Calculated properties

compound; theory; density of states within about 0.2 eV of the Fermi energy [states/eV per atom]; average electron speed at the Fermi level [10⁵ m/s]
fluorite-type lutetium dihydride; DFT (PBE); 0.195; 7.169